Relaxed structures from a DFT study of interstitial H in amorphous In-W oxide (In:W = 5:1)

They can include metastable forms and reference structures, such as a clean host or a free molecule. Learned potentials proposed many of the starting structures, and made any amorphous part.

A periodic cell (HIn50O105W10, charge +1), relaxed in r2SCAN:
166
Lattice="13.1291 0 0 0 13.1291 0 0 0 13.1291" pbc="T T T"
O 8.765 2.661 0.012
In 9.674 4.701 0.024
O 10.697 6.722 0.069
O 8.012 5.872 0.175
In 3.6 9.537 0.373
O 0.436 11.919 0.373
O 3.285 1.146 0.513
In 9.32 8.314 0.457
In 9.116 11.658 0.985
O 5.301 5.097 1.206
O 12.934 5.51 1.238
W 12.771 3.752 1.281
O 3.19 11.36 1.304
O 12.162 1.431 1.364
In 12.267 7.568 1.418
O 5.484 9.369 1.38
In 9.964 1.691 1.454
O 1.477 3.234 1.514
O 10.874 3.769 1.511
O 5.993 1.929 1.554
O 7.99 0.26 1.71
In 7.086 6.028 2.024
O 7.979 7.934 1.958
O 2.161 8.698 2.023
O 10.722 8.732 2.141
O 7.928 10.447 2.316
In 3.246 0.761 2.496
In 1.684 10.894 2.594
In 5.409 3.591 2.676
O 2.257 5.872 2.657
W 6.65 9.19 2.66
O 10.47 12.148 2.663
In 12.549 13.004 2.725
O 5.076 12.824 2.821
W 6.622 0.546 2.903
O 7.489 4.272 3.021
O 1.523 12.993 3.06
O 6.055 7.443 3.245
O 12.962 3.581 3.339
O 0.05 7.683 3.308
O 3.608 2.586 3.408
W 1.957 7.462 3.402
O 9.72 2.002 3.494
O 12.901 11.013 3.471
In 1.959 3.876 3.571
In 10.933 10.167 3.56
O 6.475 1.959 4.025
O 5.823 10.068 4.074
O 4.812 4.826 4.192
O 7.482 12.659 4.232
O 3.547 7.634 4.318
O 2.079 9.794 4.432
In 11.508 2.751 4.542
In 9.649 0.087 4.626
O 11.807 0.602 4.654
In 8.173 3.198 4.693
O 8.083 8.785 4.796
In 5.403 6.663 5.014
O 9.578 11.097 5.037
O 1.291 6.798 5.138
O 10.27 7.125 5.105
In 7.392 10.825 5.297
O 11.921 9.366 5.447
O 10.051 4.015 5.509
O 7.629 6.156 5.499
In 3.82 9.525 5.532
In 12.424 7.335 5.564
In 0.58 10.635 5.583
In 4.534 3.428 5.715
O 2.419 3.997 5.659
O 8.826 1.557 5.934
W 8.77 7.61 5.943
O 1.668 12.611 5.938
O 4.196 1.332 6.037
O 4.067 11.615 5.959
O 5.386 8.432 6.223
O 12.664 2.585 6.304
O 6.572 3.358 6.369
O 12.127 5.403 6.402
In 13.043 0.56 6.498
In 2.678 6.065 6.581
O 4.725 5.518 6.73
W 3.321 13.076 6.731
In 10.605 10.622 6.823
O 12.399 11.708 6.769
O 2.773 8.136 7.045
W 10.608 4.773 7.146
O 9.473 8.854 7.181
In 6.871 5.298 7.342
O 7.029 10.566 7.273
In 1.104 3.37 7.373
O 1.924 1.374 7.617
In 7.729 1.978 7.642
O 9.945 6.359 7.628
O 1.446 10.25 7.581
O 9.68 12.397 7.596
O 7.546 7.395 7.651
O 0.146 7.801 7.717
O 8.642 4.126 7.812
O 1.499 5.237 8.005
In 5.946 8.961 8.111
O 6.839 0.303 8.403
O 3.885 12.75 8.391
O 11.214 3.828 8.521
W 1.566 8.549 8.456
O 12.578 0.416 8.623
In 7.994 11.732 8.738
O 11.277 10.26 8.816
In 13.098 11.346 8.915
In 10.571 0.56 9.061
H 11.42 9.331 9.123
O 3.786 9.414 9.13
O 6.222 5.051 9.239
In 9.032 7.914 9.18
O 5.478 2.408 9.437
O 8.997 2.002 9.475
O 0.785 3.109 9.617
In 1.273 1.07 9.666
O 3.54 4.31 9.683
O 2.335 7.257 9.675
O 1.581 12.182 9.836
In 8.719 4.138 9.939
O 0.736 9.435 9.909
O 6.18 8.25 10.038
O 8.381 9.852 9.97
In 3.425 11.214 10.019
O 6.237 11.217 10.013
In 5.685 0.343 10.145
In 1.664 5.212 10.114
W 5.17 3.952 10.28
O 8.655 6.226 10.268
O 9.382 12.421 10.336
O 10.711 8.415 10.395
In 12.075 3.482 10.614
O 12.813 5.525 10.613
In 4.133 7.924 10.684
In 10.267 10.553 10.918
O 11.312 1.461 10.971
O 12.159 11.549 11.089
O 4.019 12.826 11.166
O 7.03 4.014 11.313
O 10.296 4.26 11.271
O 5.013 5.978 11.331
In 11.853 7.079 11.42
W 6.809 9.972 11.36
In 9.073 1.088 11.528
In 7.039 6.435 11.481
O 7.001 0.917 11.652
O 1.225 1.09 11.813
O 5.081 9.726 11.874
O 2.463 10.521 11.931
O 4.647 3.243 11.995
In 0.395 10.231 12.015
O 2.24 4.71 12.173
O 7.649 8.436 12.157
In 12.309 0.246 12.466
O 7.47 11.104 12.525
In 2.354 2.716 12.692
O 12.834 3.346 12.674
O 3.374 7.681 12.652
O 12.932 8.378 12.728
In 2.503 12.576 12.708
In 6.585 2.567 12.817
O 10.018 10.17 12.947
O 10.151 0.108 13.108
In 3.818 5.7 13.067

A periodic cell (HIn50O105W10, charge +1), relaxed in HSE06:
166
Lattice="13.1291 0 0 0 13.1291 0 0 0 13.1291" pbc="T T T"
O 10.699 6.75 0.03
O 8.037 5.836 0.199
In 9.334 8.342 0.446
In 3.583 9.528 0.362
O 0.349 12.039 0.388
O 3.247 1.16 0.53
In 9.156 11.676 0.967
O 5.305 5.16 1.217
O 12.92 5.509 1.236
W 12.761 3.758 1.259
O 5.482 9.381 1.342
O 3.157 11.337 1.314
O 12.163 1.469 1.363
In 9.98 1.726 1.42
In 12.256 7.548 1.424
O 1.453 3.247 1.49
O 10.865 3.795 1.483
O 5.99 1.947 1.552
O 7.98 0.261 1.673
O 7.993 7.92 1.919
In 7.109 6.029 2.043
O 2.375 8.687 2.141
O 10.744 8.742 2.131
O 7.966 10.419 2.199
In 3.274 0.809 2.508
In 5.43 3.623 2.648
W 6.67 9.201 2.586
O 10.53 12.114 2.621
In 12.619 12.966 2.626
O 2.257 5.872 2.733
In 1.837 10.895 2.77
O 5.085 12.85 2.808
W 6.64 0.541 2.882
O 7.524 4.265 2.997
O 1.581 13.002 3.076
O 6.082 7.476 3.235
O 0.135 7.739 3.234
O 12.96 3.594 3.312
O 3.615 2.64 3.385
O 9.742 1.995 3.451
W 1.97 7.463 3.454
In 11.016 10.159 3.55
O 12.974 11.011 3.474
In 1.935 3.883 3.561
O 6.511 1.944 3.992
O 5.966 10.096 4.003
O 4.932 4.824 4.205
O 7.527 12.655 4.173
In 9.704 0.084 4.544
In 11.537 2.731 4.501
O 3.496 7.557 4.519
O 2.073 9.768 4.546
O 11.838 0.595 4.586
In 8.205 3.18 4.651
O 8.191 8.759 4.838
In 5.417 6.704 4.998
O 9.636 11.111 5.003
O 10.338 7.068 5.131
O 1.223 6.829 5.18
In 7.48 10.82 5.227
O 10.091 3.975 5.484
O 7.671 6.154 5.491
O 11.921 9.348 5.461
O 2.454 4.016 5.626
In 0.537 10.62 5.633
In 4.549 3.421 5.679
In 12.429 7.332 5.761
In 3.674 9.465 5.816
O 8.85 1.527 5.874
W 8.844 7.559 5.95
O 4.16 1.313 6.045
O 4.001 11.581 6.042
O 1.64 12.602 5.987
O 12.725 2.565 6.236
O 5.402 8.493 6.217
O 6.586 3.317 6.33
O 12.137 5.35 6.443
In 13.015 0.55 6.468
In 2.693 6.091 6.56
O 4.761 5.55 6.709
In 10.564 10.628 6.83
O 12.349 11.717 6.764
W 3.288 13.076 6.771
W 10.607 4.713 7.14
O 2.744 8.102 7.18
O 9.533 8.802 7.201
O 7.157 10.606 7.208
In 1.124 3.368 7.33
In 6.87 5.253 7.285
O 1.92 1.386 7.635
In 7.766 1.947 7.571
O 9.988 6.312 7.643
O 7.613 7.334 7.643
O 1.366 10.221 7.624
O 9.672 12.41 7.613
O 8.679 4.104 7.745
O 0.122 7.783 7.808
O 1.566 5.2 7.988
In 6.228 8.935 8.005
O 6.81 0.367 8.431
O 3.824 12.749 8.427
O 11.216 3.735 8.474
O 12.546 0.437 8.592
W 1.511 8.558 8.601
In 7.978 11.796 8.73
O 11.252 10.276 8.82
In 13.051 11.371 8.914
In 10.556 0.583 9.057
O 6.336 4.665 9.139
H 11.416 9.358 9.129
In 9.109 7.87 9.19
O 3.439 9.42 9.271
O 8.97 2.004 9.448
O 5.146 2.274 9.648
O 0.751 3.135 9.604
In 1.222 1.104 9.656
O 3.589 4.448 9.715
O 2.24 7.23 9.756
In 8.612 4.126 9.891
O 6.078 8.361 9.932
O 8.367 9.823 9.917
O 1.494 12.22 9.857
O 0.619 9.43 9.976
O 6.261 11.246 9.978
In 1.629 5.183 10.101
In 3.298 11.237 10.086
In 5.657 0.279 10.195
O 8.537 6.209 10.208
W 5.142 3.902 10.322
O 9.365 12.44 10.328
O 10.725 8.418 10.407
In 12.028 3.521 10.582
O 12.785 5.545 10.608
In 4.108 7.939 10.646
O 11.297 1.49 10.946
In 10.223 10.566 10.89
O 12.103 11.571 11.098
O 10.221 4.259 11.196
O 5.081 6.01 11.24
O 4.003 12.758 11.239
O 6.984 3.995 11.348
W 6.784 9.968 11.309
In 11.921 7.139 11.432
In 9.054 1.101 11.512
In 7.065 6.416 11.569
O 6.994 0.921 11.652
O 1.228 1.134 11.797
O 5.071 9.762 11.848
O 2.358 10.549 12.008
O 4.627 3.339 12.092
O 7.622 8.427 12.107
In 0.304 10.301 12.088
O 2.238 4.717 12.162
In 12.285 0.308 12.43
O 7.472 11.083 12.45
O 3.44 7.669 12.628
In 2.35 2.732 12.692
O 12.782 3.38 12.656
In 6.59 2.549 12.828
O 12.938 8.419 12.774
In 2.461 12.592 12.766
O 10.008 10.179 12.913
In 3.879 5.672 12.976
O 10.148 0.141 13.093
O 8.774 2.662 13.11
In 9.701 4.702 13.101

A periodic cell (HIn50O105W10, charge +1), relaxed in r2SCAN:
166
Lattice="13.1291 0 0 0 13.1291 0 0 0 13.1291" pbc="T T T"
O 8.697 2.65 0.045
In 9.648 4.677 0.048
O 10.62 6.596 0.258
In 3.63 9.629 0.419
O 3.31 1.177 0.54
O 0.352 12.08 0.506
In 9.213 11.563 1.019
O 5.328 5.08 1.127
O 5.632 9.452 1.25
W 12.702 3.663 1.315
O 12.901 5.416 1.341
O 12.092 1.446 1.423
In 12.138 7.416 1.391
O 3.216 11.453 1.393
In 9.871 1.663 1.535
O 1.439 3.174 1.5
O 6.052 1.894 1.576
O 10.806 3.72 1.563
O 8.044 0.187 1.781
O 8.114 8.032 1.752
In 7.135 6.055 1.866
O 2.59 8.764 2.221
H 9.755 8.34 2.426
In 3.328 0.754 2.516
O 10.703 8.574 2.51
W 6.759 9.172 2.539
O 7.982 10.52 2.48
O 10.709 11.893 2.479
In 5.479 3.6 2.632
O 2.282 5.894 2.638
In 12.598 12.932 2.677
In 1.855 10.945 2.823
O 7.558 4.337 2.945
O 5.165 12.829 2.922
W 6.709 0.56 2.98
O 0.221 7.875 3.019
O 6.148 7.438 3.149
O 1.578 13.056 3.143
O 3.659 2.605 3.395
O 12.953 3.499 3.357
W 1.976 7.479 3.401
In 1.945 3.84 3.502
O 9.663 1.951 3.604
O 13.054 11.003 3.63
In 11.101 10.21 3.708
O 6.538 2.025 4.035
O 5.859 9.977 4.017
O 4.877 4.825 4.129
O 7.553 12.741 4.375
In 11.489 2.687 4.544
O 3.511 7.511 4.542
O 2.186 9.817 4.601
O 11.756 0.523 4.688
In 8.185 3.302 4.712
O 8.209 8.704 4.717
In 5.453 6.644 4.935
O 1.149 6.857 5.1
In 7.528 10.774 5.118
O 9.675 11.105 5.072
In 9.637 0.156 5.152
O 10.341 6.963 5.186
In 4.071 9.582 5.369
O 10.079 4.054 5.523
O 7.649 6.105 5.475
In 4.492 3.444 5.647
O 2.387 4.028 5.567
O 11.975 9.278 5.553
In 0.614 10.542 5.75
In 12.395 7.26 5.939
W 8.818 7.531 5.91
O 4.153 11.65 5.984
O 1.689 12.52 6.028
O 4.136 1.365 6.089
O 8.766 1.767 6.098
O 5.426 8.379 6.249
O 12.645 2.519 6.297
O 6.496 3.4 6.375
In 2.671 6.101 6.449
In 13.034 0.5 6.535
O 12.198 5.239 6.577
O 4.71 5.534 6.654
O 12.374 11.666 6.805
W 3.318 13.061 6.76
In 10.589 10.601 6.939
O 9.526 8.76 7.146
O 7.197 10.554 7.122
W 10.595 4.681 7.223
O 2.661 8.065 7.225
In 1.072 3.385 7.314
In 6.79 5.311 7.356
O 9.638 12.575 7.402
O 1.844 1.368 7.63
O 7.651 7.316 7.624
In 7.516 2.041 7.716
O 8.588 4.2 7.824
O 10.126 6.314 7.793
O 1.226 10.192 7.837
O 0.059 7.694 7.903
O 1.621 5.205 7.961
In 6.274 8.922 8.02
O 6.731 0.26 8.342
O 3.788 12.728 8.447
O 11.098 3.6 8.54
O 12.467 0.404 8.637
W 1.526 8.499 8.587
In 7.98 11.772 8.647
O 11.018 10.329 8.935
In 10.478 0.695 9.005
In 12.853 11.27 9.095
O 6.029 5.118 9.236
In 9.226 7.88 9.172
O 5.574 2.417 9.344
O 3.242 9.408 9.396
O 8.843 2.015 9.493
O 0.663 3.128 9.601
In 1.136 1.071 9.665
O 3.421 4.057 9.688
O 8.24 9.778 9.838
O 2.159 7.176 9.865
O 5.905 8.273 9.901
O 6.147 11.209 9.863
O 1.378 12.167 9.918
In 8.665 4.14 9.95
In 5.62 0.305 10.117
In 1.619 5.118 10.089
In 3.238 11.268 10.122
O 8.513 6.231 10.173
O 0.374 9.199 10.184
O 9.307 12.443 10.234
W 5.088 3.89 10.251
In 12.006 3.555 10.649
O 12.782 5.612 10.597
In 3.972 7.926 10.726
O 10.43 8.293 10.866
In 10.173 10.558 10.878
O 11.218 1.493 10.975
In 12.373 7.539 11.04
W 6.667 9.989 11.231
O 3.952 12.858 11.195
O 6.938 4.009 11.28
O 10.202 4.226 11.283
O 4.817 5.924 11.301
In 6.835 6.374 11.283
O 12.035 11.589 11.251
In 9.017 1.067 11.536
O 6.94 0.884 11.628
O 1.189 1.131 11.827
O 4.936 9.832 11.789
O 4.605 3.138 11.948
O 7.368 8.373 11.983
O 2.335 10.607 12.092
O 2.211 4.711 12.191
In 0.276 10.347 12.226
O 7.414 11.065 12.382
In 12.222 0.334 12.495
In 2.358 2.723 12.692
O 12.749 3.329 12.688
In 6.535 2.533 12.796
O 3.394 7.74 12.752
In 2.43 12.647 12.791
In 9.232 8.035 12.89
O 12.886 8.455 12.884
O 9.887 10.041 12.919
O 10.083 0.108 13.125
In 3.742 5.741 13.124
O 7.986 5.951 13.108

A periodic cell (HIn50O105W10, charge +1), relaxed in HSE06:
166
Lattice="13.1291 0 0 0 13.1291 0 0 0 13.1291" pbc="T T T"
O 10.093 0.113 0.008
O 8.721 2.648 0.035
In 9.674 4.685 0.046
O 7.99 5.905 0.019
O 10.598 6.621 0.284
In 3.613 9.594 0.398
O 3.29 1.159 0.536
O 0.352 12.077 0.488
In 9.246 11.571 1.027
O 5.321 5.133 1.172
W 12.704 3.657 1.313
O 12.888 5.401 1.335
O 5.611 9.413 1.276
O 12.094 1.443 1.432
In 12.146 7.413 1.391
O 3.204 11.398 1.371
In 9.882 1.676 1.528
O 1.422 3.161 1.505
O 6.075 1.928 1.578
O 10.812 3.718 1.556
O 8.111 8.026 1.743
O 8.04 0.194 1.777
In 7.148 6.056 1.901
O 2.525 8.734 2.199
H 9.785 8.343 2.445
O 7.983 10.507 2.424
In 3.319 0.788 2.513
O 10.722 8.607 2.494
W 6.771 9.171 2.527
O 10.726 11.887 2.486
In 5.481 3.619 2.632
O 2.269 5.871 2.677
In 12.603 12.938 2.678
In 1.85 10.95 2.805
O 5.158 12.865 2.882
W 6.709 0.562 2.965
O 7.561 4.34 2.965
O 0.206 7.816 3.044
O 1.586 13.055 3.107
O 6.2 7.453 3.19
O 3.65 2.634 3.365
O 12.949 3.498 3.357
W 1.974 7.46 3.401
In 1.931 3.834 3.514
O 9.684 1.949 3.592
O 13.065 11.014 3.623
In 11.124 10.216 3.716
O 6.55 2.008 4.025
O 5.9 10.006 4.001
O 4.925 4.823 4.154
O 7.549 12.724 4.34
In 11.502 2.681 4.545
O 3.519 7.558 4.487
O 2.208 9.876 4.593
O 11.753 0.529 4.697
In 8.19 3.28 4.695
O 8.221 8.719 4.771
In 5.434 6.667 4.944
In 9.642 0.153 5.126
O 1.179 6.878 5.124
In 7.551 10.78 5.132
O 9.69 11.117 5.073
O 10.352 7.013 5.179
In 4.115 9.659 5.271
O 10.083 4.024 5.524
O 7.671 6.127 5.506
O 11.998 9.299 5.547
O 2.401 4.026 5.57
In 4.51 3.468 5.667
In 0.632 10.561 5.75
In 12.416 7.288 5.92
W 8.84 7.538 5.942
O 4.144 11.715 5.922
O 1.677 12.551 6.028
O 4.105 1.406 6.112
O 8.755 1.742 6.065
O 5.37 8.421 6.224
O 12.671 2.521 6.286
O 6.504 3.392 6.388
In 13.019 0.503 6.548
In 2.662 6.072 6.477
O 12.153 5.29 6.565
O 4.712 5.555 6.649
W 3.306 13.082 6.748
O 12.384 11.667 6.804
In 10.598 10.61 6.944
O 7.163 10.582 7.119
W 10.572 4.706 7.196
O 9.522 8.781 7.175
In 1.09 3.355 7.328
O 2.661 8 7.284
In 6.807 5.312 7.356
O 9.624 12.561 7.413
O 7.618 7.347 7.625
O 1.836 1.366 7.657
In 7.553 2.03 7.698
O 10.014 6.327 7.701
O 8.582 4.171 7.823
O 1.223 10.159 7.825
O 0.062 7.692 7.903
O 1.62 5.165 7.975
In 6.242 8.935 7.976
O 6.753 0.289 8.387
O 3.77 12.688 8.407
O 11.098 3.691 8.538
O 12.451 0.411 8.631
W 1.524 8.478 8.595
In 7.969 11.774 8.651
O 11.026 10.37 8.935
In 10.473 0.642 9.027
In 12.867 11.247 9.089
O 6.008 5.021 9.195
In 9.164 7.884 9.188
O 5.477 2.356 9.439
O 3.2 9.407 9.421
O 8.876 2.004 9.487
O 0.643 3.124 9.618
In 1.101 1.073 9.675
O 3.413 4.07 9.749
O 8.246 9.786 9.834
In 8.674 4.118 9.94
O 2.153 7.168 9.883
O 5.881 8.337 9.859
O 6.167 11.225 9.887
O 1.362 12.176 9.892
In 1.605 5.117 10.104
O 8.469 6.201 10.128
In 3.203 11.273 10.102
In 5.642 0.282 10.165
O 0.357 9.182 10.183
O 9.301 12.434 10.248
W 5.079 3.871 10.275
O 12.784 5.619 10.627
In 11.999 3.561 10.654
In 3.984 7.921 10.709
O 10.417 8.281 10.846
In 10.176 10.552 10.866
O 11.226 1.483 10.985
In 12.359 7.546 11.032
W 6.66 9.962 11.211
O 3.95 12.827 11.184
O 6.954 3.991 11.265
O 10.2 4.237 11.278
O 4.865 5.938 11.283
O 12.036 11.575 11.257
In 6.879 6.315 11.351
In 9.036 1.063 11.543
O 6.968 0.879 11.65
O 1.198 1.125 11.824
O 4.952 9.795 11.802
O 7.395 8.335 11.94
O 4.635 3.188 12.012
O 2.321 10.604 12.08
O 2.228 4.692 12.21
In 0.273 10.339 12.224
O 7.391 11.008 12.376
In 12.226 0.318 12.494
In 2.351 2.712 12.704
O 12.735 3.328 12.696
O 3.409 7.715 12.729
In 6.564 2.528 12.796
In 2.436 12.628 12.79
In 9.236 8.068 12.905
O 12.859 8.459 12.878
O 9.877 10.061 12.903
In 3.78 5.72 13.085

A periodic cell (HIn50O105W10, charge +1), relaxed in r2SCAN:
166
Lattice="13.1291 0 0 0 13.1291 0 0 0 13.1291" pbc="T T T"
O 7.959 5.846 0.072
O 10.7 6.723 0.079
In 9.366 8.373 0.373
In 3.585 9.54 0.388
O 3.269 1.167 0.547
O 0.345 12.031 0.504
In 9.191 11.689 0.997
O 5.338 5.034 1.145
O 12.935 5.501 1.225
W 12.769 3.739 1.255
O 5.514 9.394 1.303
O 3.197 11.366 1.347
O 12.173 1.494 1.376
In 9.968 1.747 1.436
O 10.854 3.796 1.441
O 5.948 1.904 1.543
O 1.477 3.239 1.503
In 12.244 7.525 1.477
O 7.952 0.245 1.645
O 8.018 7.917 1.867
In 7.105 6.025 1.959
O 2.313 8.715 2.123
O 10.74 8.781 2.108
O 7.983 10.433 2.223
In 3.276 0.797 2.534
W 6.692 9.188 2.569
In 12.617 12.952 2.624
In 5.439 3.591 2.675
O 2.286 5.88 2.701
O 10.525 12.13 2.651
In 1.819 10.891 2.767
W 6.646 0.524 2.906
O 7.542 4.261 2.935
O 5.086 12.824 2.862
O 1.577 13.004 3.121
O 6.079 7.446 3.182
O 12.958 3.619 3.313
O 0.112 7.713 3.302
O 3.625 2.625 3.439
O 9.732 2.004 3.461
W 1.983 7.465 3.461
O 12.965 10.996 3.497
In 1.942 3.893 3.57
In 10.999 10.148 3.59
O 6.519 1.963 3.992
O 5.953 10.065 3.999
O 4.911 4.836 4.189
O 7.543 12.655 4.2
In 11.536 2.736 4.504
O 3.541 7.592 4.471
In 9.715 0.086 4.624
O 11.845 0.599 4.588
In 8.218 3.228 4.639
O 2.086 9.753 4.558
O 8.199 8.741 4.763
In 5.441 6.701 4.984
O 9.633 11.095 5.04
O 10.347 7.018 5.12
O 1.276 6.793 5.183
In 7.477 10.79 5.229
O 10.099 4.019 5.47
O 7.668 6.132 5.454
O 11.911 9.325 5.478
O 2.45 4.006 5.649
In 0.529 10.594 5.635
In 4.54 3.413 5.676
In 12.453 7.315 5.727
In 3.702 9.442 5.831
O 8.862 1.592 5.869
W 8.844 7.554 5.91
O 4.181 1.283 6.025
O 1.674 12.58 5.978
O 4.046 11.553 6.096
O 12.725 2.564 6.239
O 5.449 8.469 6.232
O 6.576 3.326 6.332
O 12.197 5.316 6.427
In 13.035 0.542 6.466
In 2.708 6.073 6.604
O 4.767 5.537 6.709
O 12.349 11.725 6.732
W 3.302 13.062 6.779
In 10.552 10.663 6.906
W 10.656 4.711 7.145
O 2.755 8.086 7.189
O 9.539 8.788 7.157
O 7.18 10.572 7.218
In 6.877 5.261 7.279
In 1.119 3.359 7.351
O 9.59 12.548 7.51
O 1.936 1.369 7.636
In 7.769 1.959 7.57
O 7.664 7.309 7.635
O 1.342 10.201 7.641
O 8.684 4.118 7.741
O 10.088 6.31 7.706
O 0.115 7.746 7.792
O 1.521 5.208 8.004
In 6.269 8.898 8.048
O 6.795 0.342 8.349
O 11.234 3.685 8.475
O 3.851 12.774 8.474
O 12.542 0.453 8.583
W 1.479 8.555 8.605
In 7.988 11.798 8.725
O 11.093 10.459 8.879
In 10.543 0.576 9.017
In 12.952 11.313 8.961
O 6.32 4.866 9.187
In 9.254 7.911 9.158
O 3.442 9.408 9.264
O 8.925 2.022 9.479
O 5.282 2.333 9.472
O 0.78 3.111 9.629
In 1.205 1.058 9.658
O 3.564 4.405 9.674
O 2.238 7.209 9.768
O 1.471 12.167 9.806
In 8.632 4.171 9.88
O 8.293 9.841 9.903
O 6.194 11.259 9.93
In 5.48 0.283 9.952
O 6.074 8.278 9.982
O 0.595 9.383 10.023
In 1.628 5.176 10.114
In 3.273 11.202 10.13
O 8.609 6.25 10.209
W 5.154 3.922 10.273
O 9.322 12.491 10.338
In 12.042 3.505 10.581
O 12.767 5.539 10.603
In 4.071 7.921 10.656
O 10.57 8.407 10.684
In 10.261 10.573 10.824
O 11.305 1.483 10.935
O 10.218 4.194 11.218
O 12.13 11.616 11.187
O 3.988 12.783 11.241
O 6.991 3.886 11.279
O 5.05 5.969 11.272
W 6.755 10.034 11.309
In 7.027 6.559 11.422
In 9.128 1.189 11.5
In 11.945 7.147 11.455
O 6.895 0.81 11.685
O 1.221 1.083 11.818
O 5.016 9.8 11.806
O 4.606 3.251 12.002
O 2.335 10.556 12.046
O 7.579 8.528 12.145
O 2.232 4.717 12.169
In 0.274 10.287 12.154
H 6.841 13.118 12.215
O 7.377 11.236 12.437
In 12.295 0.31 12.463
O 12.841 3.351 12.641
In 2.344 2.72 12.682
O 3.438 7.674 12.663
O 12.968 8.39 12.831
In 2.455 12.594 12.806
In 6.543 2.647 12.874
O 9.98 10.245 12.878
In 3.854 5.675 13.016
O 10.147 0.181 13.105
O 8.716 2.65 13.103
In 9.673 4.751 13.088

A periodic cell (HIn50O105W10, charge +1), relaxed in HSE06:
166
Lattice="13.1291 0 0 0 13.1291 0 0 0 13.1291" pbc="T T T"
O 7.937 5.77 0.09
O 10.676 6.749 0.066
In 9.373 8.413 0.404
In 3.584 9.518 0.373
O 3.243 1.164 0.548
O 0.337 12.063 0.489
In 9.224 11.699 1.003
O 5.294 5.115 1.208
O 12.905 5.491 1.236
W 12.762 3.736 1.252
O 5.502 9.374 1.314
O 3.176 11.328 1.334
O 12.179 1.505 1.384
In 9.986 1.764 1.419
O 10.845 3.799 1.427
O 5.972 1.929 1.538
O 1.458 3.246 1.494
In 12.236 7.521 1.464
O 7.94 0.231 1.627
O 8.015 7.895 1.846
In 7.103 6.019 1.976
O 10.761 8.796 2.113
O 8 10.396 2.146
O 2.4 8.691 2.166
In 3.28 0.829 2.533
W 6.704 9.184 2.546
O 10.552 12.116 2.647
In 12.644 12.954 2.61
In 5.442 3.61 2.66
O 2.268 5.876 2.743
In 1.868 10.895 2.809
O 5.084 12.852 2.832
W 6.65 0.52 2.888
O 7.546 4.262 2.945
O 1.604 13.003 3.107
O 6.117 7.465 3.209
O 0.15 7.737 3.242
O 12.955 3.611 3.307
O 9.743 1.999 3.44
O 3.62 2.656 3.405
W 1.981 7.463 3.473
O 12.997 11.007 3.492
In 1.929 3.893 3.567
In 11.043 10.15 3.596
O 6.532 1.946 3.97
O 6.025 10.085 3.967
O 4.974 4.829 4.206
O 7.55 12.644 4.161
In 11.547 2.732 4.499
O 3.51 7.555 4.541
In 9.727 0.088 4.579
O 11.846 0.608 4.573
In 8.218 3.208 4.623
O 2.092 9.768 4.583
O 8.235 8.743 4.808
In 5.437 6.72 4.988
O 9.658 11.111 5.034
O 10.36 7.024 5.138
O 1.233 6.825 5.193
In 7.514 10.795 5.22
O 10.106 3.983 5.478
O 7.684 6.147 5.48
O 11.928 9.322 5.472
O 2.466 4.017 5.629
In 0.525 10.598 5.646
In 4.554 3.435 5.68
O 8.852 1.567 5.839
In 12.442 7.323 5.799
W 8.866 7.548 5.937
In 3.664 9.443 5.889
O 4.154 1.295 6.033
O 1.654 12.604 6.008
O 3.999 11.568 6.113
O 12.758 2.559 6.219
O 5.429 8.503 6.232
O 6.586 3.317 6.324
In 13.01 0.541 6.46
O 12.17 5.321 6.451
In 2.703 6.092 6.581
O 4.771 5.556 6.701
O 12.332 11.728 6.714
W 3.284 13.082 6.795
In 10.537 10.677 6.915
W 10.634 4.703 7.14
O 2.739 8.084 7.223
O 9.557 8.786 7.181
O 7.199 10.601 7.202
In 1.142 3.353 7.334
In 6.877 5.255 7.274
O 9.578 12.546 7.534
In 7.795 1.951 7.551
O 7.658 7.32 7.637
O 1.306 10.18 7.646
O 1.949 1.385 7.662
O 8.683 4.101 7.739
O 10.039 6.297 7.674
O 0.113 7.729 7.837
O 1.573 5.182 7.995
In 6.305 8.921 8.017
O 6.801 0.384 8.387
O 11.22 3.704 8.469
O 3.842 12.774 8.473
O 12.528 0.458 8.567
W 1.467 8.547 8.641
In 7.976 11.82 8.731
O 11.098 10.5 8.877
In 12.955 11.312 8.948
In 10.545 0.554 9.03
O 6.313 4.728 9.14
In 9.227 7.898 9.166
O 3.377 9.413 9.299
O 8.952 2.01 9.473
O 5.146 2.285 9.585
O 0.752 3.123 9.621
In 1.174 1.076 9.655
O 3.578 4.442 9.727
O 2.229 7.204 9.779
O 1.446 12.189 9.787
In 8.616 4.15 9.876
O 6.049 8.325 9.94
O 8.293 9.836 9.89
O 6.205 11.26 9.919
In 5.464 0.25 9.966
O 0.583 9.381 10.032
In 1.617 5.171 10.108
In 3.217 11.207 10.138
O 8.548 6.232 10.176
W 5.147 3.903 10.299
O 9.327 12.484 10.344
In 12.029 3.521 10.579
O 12.771 5.55 10.624
In 4.081 7.922 10.637
O 10.581 8.4 10.636
In 10.259 10.562 10.81
O 11.314 1.487 10.938
O 10.21 4.225 11.201
O 12.123 11.607 11.198
O 6.991 3.837 11.26
O 5.1 5.978 11.251
W 6.75 10.02 11.283
O 3.98 12.741 11.252
In 9.14 1.173 11.494
In 7.053 6.556 11.474
In 11.934 7.159 11.451
O 6.908 0.778 11.685
O 1.228 1.096 11.805
O 5.029 9.787 11.806
O 4.632 3.309 12.067
O 7.587 8.521 12.125
O 2.309 10.557 12.056
O 2.242 4.704 12.166
In 0.26 10.297 12.167
H 6.868 13.083 12.204
In 12.298 0.312 12.449
O 7.36 11.214 12.4
O 12.816 3.365 12.646
O 3.46 7.661 12.634
In 2.337 2.72 12.689
O 12.939 8.405 12.827
In 2.452 12.588 12.818
In 6.569 2.602 12.854
O 9.968 10.256 12.862
In 3.883 5.658 12.973
O 10.162 0.188 13.112
O 8.735 2.628 13.076
In 9.683 4.754 13.079
